First-principles data

TiGe2 in Cmcm, (001) surface, ending in half a plane of TiGe2 over TiGe2 by r2SCAN -> isotropic surface stress f (tensile positive) 2.4 N/m
monoclinic yttrium bismuth oxide YBiO₄(001) surface in P2/c, terminated by half a plane of O over half a plane of O, O and YBi by r2SCAN -> surface energy γ 1.32 J/m2
monoclinic gallium oxide, S substitutional on O paired with a Zr substitutional on Ga by HSE06 -> total magnetic moment in charge state +3 0 μB, total magnetic moment in charge state +1 0 μB
hexagonal Ba₃(BO₃)As in P6₃/mmc, C substitutional on As, under the most favorable growth conditions for the defect by r2SCAN with HSE06 band edges -> ΔEf(q = +2) with the Fermi energy at the VBM 2.34 eV, ΔEf(q = +1) with the Fermi energy at the VBM 2.47 eV, ΔEf(q = 0) with the Fermi energy at the VBM 3.20 eV, ΔEf(q = -1) with the Fermi energy at the VBM 4.55 eV
α-quartz silica, B substitutional on Si paired with a Hf substitutional on Si by r2SCAN (remark: the host may rearrange around B_Si–Hf_Si(+1)) -> transition level ε(+1/0) measured from the VBM -0.18 eV
NiW₀.₁₂₅Mo₀.₈₇₅O₄ in P2/c, substitutionally disordered alloy by r2SCAN+U -> mixing energy per atom (ΔE_mix) -0.1 meV per atom, Ω (regular solution model) -0.006 eV per shared site, net magnetic spin moment μ_spin 0.00 μB per atom, density ρ 5.98 g/cm^3, (V − V_Vegard)/V_Vegard -0.1 %
Dy2Au2In in P4/mbm, (110) surface, ending in 2 In over Dy by r2SCAN -> E_vac − EF 4.26 eV
L12 NbZn₃(110) surface in Pm3̄m, terminated by half a plane of Zn over NbZn by r2SCAN -> E_vac − EF 4.14 eV
monoclinic lithium barium rhenium nitride LiBa₂ReN₄ in P2₁/m, O substitutional on N, Wyckoff position 2e at (0.37, 0.25, 0.03) by r2SCAN with HSE06 band edges (remark: further charges may be stable) -> unpaired-spin count for q = +1 0.00, unpaired-spin count for q = 0 1
cubic Zn₂Ge₃O₈ in P4₃32 by r2SCAN -> E_above_hull 5 meV per atom, cohesive energy 4.65 eV/atom, density ρ 5.71 g/cm^3; vs experiment: density = 5.72 g/cm³ (ordered spinel, X-ray density)
hexagonal terbium copper tin sulfide Tb₃CuSnS₇ in P6₃, vacancy on the Tb sublattice by r2SCAN with HSE06 band edges -> luminescence band width at 300 K for capture of an electron by the defect with charge -2 0.35 eV
Mg₀.₃₇₈Zn₀.₆₂₂Te in F4̄3m, substitutionally disordered alloy by HSE06 -> calculated E_gap with SO coupling 2.31 eV, calculated band-gap bowing 0.52 eV
orthorhombic potassium monofluorophosphate(101) surface in Pnma, terminated by F over F by r2SCAN -> surface relaxation Δz of the outer F atoms (relative to the slab center, outward positive) -0.08 Å
tetragonal lanthanum iridium silicide LaIr₂Si₂(001) surface in I4/mmm, terminated by half a plane of La over Si by r2SCAN -> surface relaxation Δz of the outer La atoms (relative to the slab center, outward positive) -0.27 Å
monoclinic ordered SrTe₀.₇₅S₀.₂₅(101̄) surface in P2/c, terminated by Sr over Sr₂Te₃S, from the bulk band edges by HSE06 -> CBM depth below vacuum 2.33 eV
triclinic MoSb₂O₆(001) surface in P1̄, terminated by 4 O over 4 Sb, from the bulk band edges by HSE06 -> ionization energy 7.65 eV